When aqueous [ZnCl2(OH)(H2O)]⁻ (tetrahedral, singlet) is calculated with B3LYP-D4/C-PCM with no outer waters, the minimum zinc-to-chlorine bond distance is 2.289 angstrom, the maximum Zn–Cl bond length is 2.294 angstrom, the Zn–OH bond length is 1.925 angstrom and the Zn–O(water) bond distance is 2.154 angstrom.